Calculated properties

wurtzite gallium nitride, P(N)-F(i), charge 0, spin 1/2, about Cs symmetry, nucleus: Ga with 3 N at 1.91 to 1.93 Å and 1 P at 2.27 Å, 2.27 Å from the atom with the most spin | hybrid DFT (HSE06) (remark: this charge is never the stable one) | ⁶⁹Ga quadrupolar coupling constant C_Q 36.0 MHz | quadrupolar asymmetry parameter η_Q 0.19 | spin density integrated over the atom's Voronoi cell 0.121 electrons | l = 0 projected spin population in the atom's PAW sphere 0.008 electrons | PAW-sphere p spin population of the atom 0.077 electrons | d-orbital spin population in the atom's PAW sphere 0.021 electrons
InGaZnO4 (IGZO) [P2/m], point defect Rh(Ga), Ga and Zn ordered in rows, charge +1, spin 1/2, about Cs symmetry, nucleus: Ga with 4 O at 1.88 to 1.91 Å, 3.15 Å from the atom with the most spin | DD-PBE0 on HSE06 geometries (remark: the sign means little, as η is near 1) | ⁶⁹Ga quadrupolar coupling constant C_Q 8.10 MHz
beta-Ga2O3 [C2/m], F on O's site next to a vacancy of Ga, charge +1, spin 3/2, on the Ga site with 4 O at a mean 1.84 Å and the O site with 3 Ga at a mean 1.91 Å, about Cs symmetry, nucleus: Ga with 6 O at 1.93 to 2.07 Å, 1.99 Å from the atom with the most spin, mean of 2 alike | hybrid DFT (HSE06) (remark: the ground state is unsure) | ⁶⁹Ga quadrupolar coupling constant C_Q 9.94 MHz | quadrupolar asymmetry parameter η_Q 0.72 | spin density integrated over the atom's Voronoi cell -0.006 electrons | l = 0 projected spin population in the atom's PAW sphere -0.004 electrons | PAW-sphere p spin population of the atom -0.007 electrons | d-orbital spin population in the atom's PAW sphere 0.001 electrons